copper indium scandium oxide (Cu2InScO4) (C2/m, monoclinic) | DFT-r2SCAN | density 5.505 g/cm³ | mean distance to the nearest neighbour 1.905 Å | lattice constant a 11.62 Å | lattice constant b 3.260 Å | lattice constant c 5.668 Å | β of the conventional cell 99.55 °
MgHfIrTl (F-43m) | DFT-r2SCAN | density 13.78 g/cm³ | mean distance to the nearest neighbour 2.862 Å | lattice constant a 6.610 Å | mean distance from the Tl site to its 8 nearest neighbours 2.862 Å